crystal & space group & case & method & remark & result & lab value \\
\hline
low-density non-crystalline InGaZnO$_4$ (mass density 5.53 g/cm³) & - & O atom (bonded to 2 In, 1 Ga and 1 Zn at 1.85 to 2.30 Å), defect-free, quenched sample 8 & HSE06 on r²SCAN geometries & such values missed their lab check; a learned potential made the glass & electric quadrupole coupling constant C_Q of the O-17 nucleus 3.80 MHz & - \\
MgO & - & Sb replacing Mg (Sb$_{\mathrm{Mg}}$), charge +1, no free-carrier scattering, 1e20 defects/cm³ & PBEsol (partly with r²SCAN force constants) + T-matrix and Boltzmann transport & the same calculation in r2SCAN missed its lab check on dopants that give free carriers; the defect's scattering is probably a little low & average rate of phonon scattering by defects at 2 THz 2.3 ns⁻¹; average rate of phonon scattering by defects at 3 THz 27 ns⁻¹; average rate of phonon scattering by defects at 4 THz 370 ns⁻¹; average rate of phonon scattering by defects at 6 THz 130 ns⁻¹; average rate of phonon scattering by defects at 8 THz 140 ns⁻¹; average rate of phonon scattering by defects at 12 THz 200 ns⁻¹ & - \\
methylated a-SiO$_2$ (SiOCH model) with 2.8 Si-CH$_3$ and 1.4 OH per nm² & - & reaction O-H* + MoOCl4 → O-MoOCl3* + HCl, 1.45 nm² cell, gas at 10 Pa & transition-state theory on rev-vdW-DF2//r²SCAN+rVV10 & this method missed its lab check on sticking probabilities; one patch of a glass that a learned potential made; the slab may have a lower form & log10 of the net rate per site in s⁻¹ at 150 °C, for this reaction in the absence of competing ones -0.3; log10 of the net rate per site in s⁻¹ at 250 °C, for this reaction in the absence of competing ones -0.4; log10 of the net rate per site in s⁻¹ at 350 °C, for this reaction in the absence of competing ones -0.5; log10 of the net rate per site in s⁻¹ at 450 °C, for this reaction in the absence of competing ones -0.5 & - \\
5-layer stack of MoS2 in AbA BaB CbC BcB CbC stacking & - & sites lettered from the bottom, anions in capitals & r²SCAN+rVV10 & - & perpendicular separation of neighbouring atomic planes across the gap between layers 1 and 2 from the bottom 3.115 Å; perpendicular separation of neighbouring atomic planes across the gap between layers 2 and 3 from the bottom 3.088 Å; perpendicular separation of neighbouring atomic planes across the gap between layers 3 and 4 from the bottom 3.108 Å; perpendicular separation of neighbouring atomic planes across the gap between layers 4 and 5 from the bottom 3.116 Å & - \\
AlB2-type ZrB2 & P6/mmm & - & r²SCAN+rVV10//rev-vdW-DF2 & not checked against measurements & formation energy -1.09 eV per atom & formation enthalpy = -78 kcal/mol (C32, 298 K) \\
clean monoclinic HfO$_2$(-111) surface & - & etch step HCl(g) → Cl (on 1 Hf) + H (on 1 O) (HCl splitting its H-Cl bond, starting over Hf and O), 1.31 nm² cell & r²SCAN+rVV10 & - & ΔZPE of reaction (separated reactants → product) 0.15 eV & - \\
Si$_{0.5}$Ge$_{0.5}$(100)-(2×1) at 1 ML H coverage (one H on each dimer atom) & - & band of the torsion of CH3 bonded to N (mixed with the skeletal bend at Hf bonded to three N and Si; motion of the slab's own bonds; 4 modes per cell) at the reacting site after the step Si-H* + Hf(NMe2)4 → Si-Hf(NMe2)3* + HNMe2, 1.2 nm² cell & rev-vdW-DF2 & not checked against measurements; one random arrangement of the alloy; the product may have lower forms & infrared band strength per cell for out-of-plane polarisation 11 km/mol & - \\
surface decomposition of CH$_3$C(CH$_2$)CH$_3$* to CH$_3$C(CH$_2$)CH$_2$* + H* on the Si termination of tetragonal-phase WSi$_2$(112) & - & - & rev-vdW-DF2 & this method missed its lab check & forward activation barrier from the adsorbed reactant 0.66 eV; TS energy vs. gas-phase reactant -0.59 eV & - \\
BNbRu & No. 51 & r2SCAN structure, axes b < c < a & r2SCAN meta-GGA & - & Sharvin conductance per unit area through the (111) plane 0.665 ×10¹⁵ S/m² & - \\
monoclinic polymorph of Hf$_{0.5}$Zr$_{0.5}$O$_2$ (space group P21/c) & - & clamped to the polar phase's (101) plane at -1% biaxial strain, in its own lowest orientation, one quasi-random Hf16Zr16O64 cell & r²SCAN+rVV10 & the monoclinic phase is strongly distorted & Q$_{Bader}$(Hf), mean 2.73 e; Q$_{Bader}$(Zr), mean 2.69 e; Q$_{Bader}$(O), mean -1.36 e & - \\
clean (110) facet of W & - & reaction MoOCl4 → MoOCl3* + Cl* at a full inhibitor layer of trimethoxy(propyl)silane (bound by Si(nPr)(OMe)3 → SiC5H13O2* + CH2O* + ½ H2; 2.0 per nm²), 1.48 nm² cell, gas at 10 Pa & transition-state theory on optB88-vdW//r²SCAN+rVV10 & not checked against measurements; a product has no bond to the surface, and might desorb; each molecule is taken to wait as the bound ion; the inhibitors move aside, over an unknown barrier; with estimated vibrations & log10 of the reverse rate constant in s⁻¹ at 400 °C 9.5 & - \\
Si–O bond cleavage in Si(OH)$_3$-OB(OH)$_2$ (a borosilicate glass cluster model) by HF in aqueous solution & - & 3 further explicit waters, etchant at 1 mol/L, associative path & LC-ωPBE-D3(BJ)/SMD//B3LYP-D4 & this method missed its lab check & Gibbs free energy barrier at 25 °C (largest rise from the reactants or any preceding minimum) 65.7 kJ mol⁻¹; log10 of the reaction rate per bond in 1/s from the Eyring equation at 25 °C with 1 M etchant 1.3 & - \\
Zn+Ti co-substituted AlN in the zinc blende structure (cation site fractions: Zn 12.5%, Ti 12.5%) & - & stress-free, one quasi-random Al36Zn6Ti6N48 cell & r²SCAN+rVV10 & - & average effective coordination number of Al 4.0; average length of bonds to Al 1.892 Å; average effective coordination number of Ti 3.9; average length of bonds to Ti 1.916 Å; average effective coordination number of Zn 3.9; average length of bonds to Zn 2.022 Å & - \\
β-MoSi$_2$ & - & Cr interstitial (Cr$_{\mathrm{i}}$) & r2SCAN meta-GGA & this charge state isn't settled; may be far off, from a poor partition & QTAIM charge of the Cr atom with the defect in the 0 charge state -0.64 e; QTAIM charge of the Cr atom with the defect in the -1 charge state -0.76 e; QTAIM charge of the Cr atom with the defect in the -2 charge state -0.65 e & - \\
unsupported (100) nanosheet comprising 6 cationic layers of antipolar Pbca-Hf$_{0.5}$Zr$_{0.5}$O$_2$ & - & indexed on a 10.0 × 5.2 × 5.1 Å cell, Hf and Zr in alternate planes, with 2 H2O taken up on each face per 27 Å² cell & PBEsol on r²SCAN+rVV10 geometries & the same calculation in r2SCAN+rVV10 missed its lab check & surface energy per unit area (mean of both faces, relative to the crystal and free H2O at 0 K) -0.15 J m-2; average adsorption energy E$_{ads}$ per H$_2$O molecule, referenced to the clean slab (negative if favourable) -1.640 eV & - \\
the aqueous cleavage of the Sn-O bond of Sn(CH3)(OH)2-OSn(OH)2CH3 (a cluster model of a tin-oxo resist) by H3PO4 & - & 3 further explicit waters, etchant at 1 mol/L, a path on which the metal first binds the new group & ωB97M-V/SMD//B3LYP-D4 & this method missed its lab check; no saddle was found, so a constrained structure stands in for it; includes the metal's uptake of water; the metal may hold too few waters; forms with a further bridge, which can be much lower, were left out & activation free energy from the separated reactants to the first transition state (Sn–O bond formation) at 25 °C -14.0 kJ mol⁻¹; free energy of the third transition state (Sn-O bond breaking) with respect to the isolated reactants at 25 °C -24.7 kJ mol⁻¹ & - \\
Cl/InP(110) with 4.1 Cl atoms nm⁻² adsorbed on the originally clean surface & - & 1.47 nm² cell & r²SCAN+rVV10 & a rebuilt layer, which a real surface needn't reach; this method missed its lab check on level shifts & HOMO level of the slab's upper half relative to vacuum -6.67 eV; lowest unoccupied state in the upper half of the slab, referenced to the vacuum level -5.25 eV & - \\
gas-phase dissociative ionization e⁻ + AlMe2I → AlMeI + CH3⁺ + 2 e⁻ & - & - & ωB97M-V//ωB97X-D3(BJ) & not checked against measurements & thermochemical reaction threshold ΔE(0 K) 13.31 eV & - \\
two-atom system of uncharged V and I in free space & - & lowest electronic state found, spin-unrestricted & scalar-relativistic r²SCAN & - & number of spin-up minus spin-down electrons with the atoms 0.9 Å apart 2; number of spin-up minus spin-down electrons with the atoms 1 Å apart 2; number of spin-up minus spin-down electrons with the atoms 1.1 Å apart 4; number of spin-up minus spin-down electrons with the atoms 1.2 Å apart 4; number of spin-up minus spin-down electrons with the atoms 1.3 Å apart 6; number of spin-up minus spin-down electrons with the atoms 1.4 Å apart 4 & - \\
hafnium replacing one host atom in the outermost plane of the copper (100) surface & - & - & RPBE on rescaled rev-vdW-DF2 geometries & the same calculation in rev-vdW-DF2 missed its lab check on pure metals & Hf_Cu defect formation energy with chemical potentials from solid Hf and solid Cu 0.57 eV; energy change on moving the impurity to this site from an equivalent site 5.4 Å below the surface 0.42 eV & - \\
MoO$_2$(CH$_3$)I(ads) → MoO$_2$I(ads) + CH$_3$(ads) on Mo(110) & - & - & harmonic transition-state theory on rev-vdW-DF2 & this method missed its lab check on barriers; the barrier may be too low, as DFT didn't follow the whole path & log10 of the forward rate coefficient in s⁻¹ at 200 °C 10.1; log10 of the forward rate coefficient in s⁻¹ at 300 °C 10.6; log10 of the forward rate coefficient in s⁻¹ at 400 °C 11.0 & - \\
Nb & No. 229 & jump of one solute Ir atom into a neighboring Nb vacancy, 2.86 Å jump with fractional vector 0.5, 0.5, 0.5 & DFT (PBEsol) & not checked against measurements & energy barrier E$_b$ 1.56 eV & - \\
CH$_3$C(O)CC(CH)O* + O* -> CH$_2$C(O)CC(CH)O* + OH* on Ir (211) & - & - & r²SCAN+rVV10//rev-vdW-DF2 & the same calculation in rev-vdW-DF2 missed its lab check & activation barrier from reactants adsorbed at infinite separation 1.36 eV & - \\
Ti(N(CH3)2)2(NH3)Cl2 adsorbed on N/Ti-terminated TiN(100) & - & - & rev-vdW-DF2 & this method missed its lab check & formation energy E$_f$ with respect to solid titanium and gaseous CH$_4$, NH$_3$, HCl and H$_2$ -4.24 eV & - \\
4H-CSi & No. 186 & Be replacing Si (Be$_{\mathrm{Si}}$), on the hexagonal site of Si, net spin 2 μB at charge 0 and 1 μB at charge -1 & HSE06 hybrid DFT & the spin is unsure & generalised configuration coordinate offset ΔQ between the 0 and -1 charge states 0.95 amu^½ Å; largest shift in atomic position between the relaxed 0 and -1 charge states 0.21 Å & - \\
CoSi$_2$ & No. 225 & fluorite-type structure, in shear on (001) along [110], other stresses relaxed & r2SCAN meta-GGA & the structure may change to another form before the highest stress; past the first instability in r2SCAN & deformation energy (14.9% strain in shear) 75.8 meV/atom; deformation energy (15.8% strain in shear) 82.9 meV/atom; deformation energy (17.5% strain in shear) 98.6 meV/atom; deformation energy (21% strain in shear) 138.6 meV/atom; deformation energy (24.5% strain in shear) 189.7 meV/atom; deformation energy (28% strain in shear) 250.8 meV/atom & - \\
CF$_2$ on an initially clean (10-10) surface of GaN & - & coverage 1.01 per nm², intact & r²SCAN+rVV10 & a bond of the surface opens & shortest C(adsorbate)-Ga(surface) bond length 1.98 Å; shortest C(adsorbate)-N(surface) bond length 1.39 Å; largest C-F bond length change upon adsorption 0.067 Å & - \\
CF$_2$ on unpassivated hexagonal La$_2$O$_3$(0001) & - & coverage 0.83 per nm², intact & r²SCAN+rVV10 & at best metastable, as a reacted form is lower in r2SCAN+rVV10 & surface deformation energy 0.49 eV; adsorbate strain energy (distortion/interaction analysis) 0.81 eV; interaction energy between the deformed adsorbate and the deformed surface -3.29 eV; nonlocal vdW term of the adsorption energy -0.20 eV; ΔZPE of adsorption 0.06 eV; highest normal-mode wavenumber of the adsorbate in the harmonic approximation 1057 cm⁻¹ & - \\
two-atom system of uncharged C and Mo in free space & - & lowest electronic state found, head-on collision, by centre-of-mass energy & scalar-relativistic ωB97M-V & not checked against measurements & minimum interatomic separation R$_{min}$ in a collision at 1 eV 1.279 Å; minimum interatomic separation R$_{min}$ in a collision at 3 eV 1.239 Å; minimum interatomic separation R$_{min}$ in a collision at 10 eV 1.144 Å; minimum interatomic separation R$_{min}$ in a collision at 30 eV 1.003 Å; minimum interatomic separation R$_{min}$ in a collision at 100 eV 0.807 Å; minimum interatomic separation R$_{min}$ in a collision at 300 eV 0.605 Å & - \\
CH$_3$O adlayer on the Si-terminated NbSi$_2$(10-12) surface & - & 1.53 nm² cell & RPBE//rev-vdW-DF2 & not checked against measurements & average formation energy ΔE$_{form}$ per adsorbed species at 0.7 adsorbates/nm², with gaseous CH$_4$, H$_2$O and H$_2$ as references 0.45 eV; average formation energy ΔE$_{form}$ per adsorbed species at 2.6 adsorbates/nm², with gaseous CH$_4$, H$_2$O and H$_2$ as references 0.56 eV; average formation energy ΔE$_{form}$ per adsorbed species at 3.9 adsorbates/nm², with gaseous CH$_4$, H$_2$O and H$_2$ as references 0.64 eV & - \\
clean (0001) facet of Ru & - & reaction MoO2Cl2 → MoO2Cl* + Cl* at a full inhibitor layer of pyridine (bound by pyridine → pyridine*; 2.5 per nm²), less one molecule per cell,, 1.57 nm² cell, gas at 10 Pa & transition-state theory on r²SCAN+rVV10 & not checked against measurements; an upper limit; with estimated vibrations & log10 of the net rate per site in s⁻¹ at 250 °C, for this reaction in the absence of competing ones 4.2; log10 of the net rate per site in s⁻¹ at 400 °C, for this reaction in the absence of competing ones 4.2; log10 of the net rate per site in s⁻¹ at 550 °C, for this reaction in the absence of competing ones 4.1 & - \\
vacant Ge site near the interface between a SiO$_2$ layer and the underlying Si$_{0.75}$Ge$_{0.25}$(001) held at the in-plane lattice constant of Si & - & 7.7 Å into the Si0.75Ge0.25 from interface 1, at a site bonded to 1 Ge + 3 Si & HISS & one site in one model; shallow levels aren't counted & stable charge state q at E$_F$ = E$_V$ (Si$_{0.75}$Ge$_{0.25}$) 1 e; stable defect charge state at E$_F$ = E$_C$ of Si$_{0.75}$Ge$_{0.25}$ -2 e & - \\